Computed values

| Compound | Space group | Case | Theory | Remark | Result |
|---|---|---|---|---|---|
| ScW2AlB4 | P63/mmc | (10-14) surface | r2SCAN meta-GGA | - | work function Φ 4.17 eV |
| LiBa2Mg2Al5N8 | P42/m | - | HSE06 hybrid DFT | - | theoretical VBM–CBM gap 3.23 eV |
| Sr5GdYAl(BO3)6 | P1 | - | HSE06 hybrid DFT | - | theoretical smallest direct band-gap energy E_g,dir 2.08 eV |
| Y4Hf5N10 | Cm | (001) surface | r2SCAN meta-GGA | - | surface energy γ 1.36 J m⁻² |
| Cu2MoO4 | I41/amd | - | r2SCAN+U | - | atomic volume 14.5 Å3/atom |
| Ac4Si2PO8Cl | P21/m | - | HSE06 hybrid DFT | - | theoretical VBM–CBM gap 3.10 eV |
| GaSi2O4(AsO4) | P32 | - | r2SCAN+rVV10 | - | net spin moment 0.00 μB per atom |
| wolframite-type NiMoO4 | P2/c | - | HSE06 (on a learned potential's structures, which DFT didn't relax again where its forces were small, with any size correction from that potential's own relaxations, and in HSE06's lattice) | here with no correction for the supercell's size | O vacancy migration barrier along the lowest-energy path (HSE06) 1.02 eV |
| PtGaAl | F-43m | - | r2SCAN meta-GGA | - | elastic shear modulus 33 GPa; modulus of elasticity in tension 93 GPa |
| Sn2AsTe | R3m | - | r2SCAN+rVV10 | - | formation energy -0.14 eV per atom |
| Ag2In2GeSe6 (111) surface | Cc | - | r2SCAN+rVV10 | - | surface energy γ 0.45 J m⁻² |
| Ni3Pd2Au | P-1 | - | r2SCAN meta-GGA | - | elastic shear modulus 49 GPa; modulus of elasticity in tension 134 GPa |
| ordered AlSb0.5P0.5 | I-42d | - | HSE06 hybrid DFT | - | theoretical smallest direct band-gap energy E_g,dir 1.80 eV; theoretical energy gap including spin-orbit interaction 1.70 eV |
| Zn3WO6 | C2/c | - | r2SCAN+rVV10 | - | atomic volume 11.2 Å3/atom |
| L21 Co2TiSi | - | - | r2SCAN meta-GGA | - | spin polarization of the current (negative for minority spin) 100 %; ħω_p (minimum over directions) 2.99 eV; maximum plasma frequency over all directions 2.99 eV; bulk resistivity times mean free path, ρ_0λ 25.0 10⁻¹⁶ Ω m²; ρλ along the best axis 25.0 10⁻¹⁶ Ω m²; resistivity times electron mean free path along the axis where the product is largest 25.0 10⁻¹⁶ Ω m² |
| Pd3Sn2Ge (013) surface | Pnma | slab: large | RPBE | - | ΔE_H (RPBE) 0.03 eV; ΔE_ads(CO) at the RPBE level -0.44 eV; ΔE(*H) − ΔE(*CO) (GGA-RPBE) 0.46 eV |
| BiMgSbO6 | P42nm | - | HSE06 hybrid DFT | - | theoretical smallest direct band-gap energy E_g,dir 1.86 eV |
| Pb11In6SnTe12I6 (001) surface | P2 | - | r2SCAN+rVV10 | - | surface energy γ 0.27 J m⁻² |
| BiAlTeO6 (0001) surface | P312 | alt. termination | r2SCAN meta-GGA | may be polar | surface energy γ 2.36 J m⁻² |
| AgCSO3F3 | R-3 | - | the RPA on parting layers (on PBEsol's orbitals, with r2SCAN+rVV10's spacing and relaxation) | - | RPA exfoliation energy 4.3 meV Å⁻² |
| Hg2Zn3GeP2Se4 | P-4m2 | - | r2SCAN meta-GGA | - | atomic volume 23.7 Å3/atom |
| SmPd2Pb | Pmma | - | DFT (PBEsol) | - | formation energy -0.68 eV per atom |
| Ag6Be3Sn2MoTe11Br | Cm | - | HSE06 hybrid DFT | - | theoretical VBM–CBM gap 0.24 eV |
| Y5TaWO12 | P-1 | neutral W vacancy | r2SCAN meta-GGA | - | change in net spin moment caused by a single vacancy 0.00 μB |
| TiWPb | P4/nmm | - | r2SCAN meta-GGA | - | net spin moment 0.00 μB per atom |
| CsSrRu2Rh2As4 | P-4m2 | - | r2SCAN meta-GGA | - | density 6.93 g/cm³; energy relative to the most stable decomposition products -4 meV atom⁻¹; E_coh 4.51 eV per atom; total DOS at the Fermi energy 0.19 per eV per atom |
| PbS2 | Pa-3 | - | a learned potential, on slabs that it relaxed and DFT didn't | - | ⟨γ⟩_Wulff (MLIP-relaxed slabs, not DFT-relaxed) 0.30 J m⁻²; Wulff area fraction of the main facet family from slabs relaxed with a machine-learning potential but not with DFT 77 %; Wulff shape flatness (MLIP-relaxed slabs, no DFT relaxation) 1; Wulff shape elongation (MLIP-relaxed slabs, no DFT relaxation) 1; Wulff shape sphericity (MLIP-relaxed slabs, no DFT relaxation) 0.86 |
| Cs16Li16Co7O27(BO3)(O2) | P1 | - | r2SCAN+U | - | theoretical VBM–CBM gap 1.11 eV |
| Ga2TiIr3O12 | Cmmm | - | r2SCAN meta-GGA | - | atomic volume 10.5 Å3/atom |
| Pt3Te8 | R-3 | (02-21) surface | r2SCAN+rVV10 | - | work function Φ 4.79 eV |
| PON | I212121 | - | r2SCAN+rVV10 | - | hole self-trapping energy 0.42 eV; STH level depth 1.34 eV |
| Na15Ag(CN2)8 | Cm | - | HSE06 hybrid DFT | - | theoretical energy gap including spin-orbit interaction 3.88 eV |